Computed values

## α-cristobalite SiO2(101) with 4.9 single silanols per nm², band of the symmetric C-H stretch of CH2 bonded to two C (2 modes per cell) at the reacting site after the step O-H* + SiMe3(NC4H8) → O-SiMe2(NC4H8)* + CH4, 1.6 nm² cell
rev-vdW-DF2 results
remark: the product may have lower forms
average bond length for the stretching mode: 1.101 Å